First-principles data

According to HSEsol, Cd$_{15}$AlGe$_{15}$BiAs$_{32}$ (P1, No. 1) has a theoretical electronic band gap of 0.0 eV.

At the DFT-r2SCAN level, Sc2O2Te (I4/mmm) shows a formation energy per atom of -3.0 eV atom⁻¹.

At the r2SCAN+rVV10 level, TlGd$_4$Al$_3$Ta$_2$O$_{16}$ (P2$_1$/c, No. 14) (remark: the magnetic order is undecided) shows a total magnetic moment per atom of 0.0 μ_B/atom.

At the r2SCAN+rVV10 level, CdIn$_4$Sb$_4$Se (R3m, No. 160) shows a ρ of 5.64 g/cm3, an energy relative to competing phases of 18 meV per atom and an E$_{coh}$ of 2.87 eV atom⁻¹.

At the r2SCAN+rVV10 level, a MgCdS$_2$(110) slab (I$\bar{4}$2d, No. 122) shows a specific surface energy of 0.7 J/m².

At the r2SCAN+rVV10 level, Cs$_7$SiAs$_7$S$_{15}$ (P1, No. 1) shows a formation energy per atom of -0.8 eV atom⁻¹.

At the DFT-HSE06 level, Mg7PtMo16O56 (P1) shows a total magnetic moment per atom of 0.0 μ_B/atom.

At the DFT-PBEsol level, Zr$_2$VAl$_3$ (R$\bar{3}$m, No. 166) shows a V/N of 17 Å³ per atom.